A neutral Mo vacancy in TiNbMo2Al12 (space group I4/mmm) (32-atom cell) was studied in r2SCAN, where its density of electronic states g(E) within roughly 0.4 eV on either side of the Fermi level equals 0.251 states/eV per atom.
A V_P^{0} center in Y2PTe (space group R-3m) (calculated in a cell of 28 atoms) was studied in GAM, where its density of electronic states g(E) within roughly 0.4 eV on either side of the Fermi level equals 0.399 states/eV per atom.